Simulation summary

With DFT (PBEsol), we obtain for Cs2RuF2I2Br2 (Fmmm) a volume of 33.9 Å³ per atom.

With HSE06+D3, we obtain for an ultrathin sheet of ordered SnSe1.5Te0.5 (Pm) (number of layers: 1) a cleavage energy of 0.22 J/m².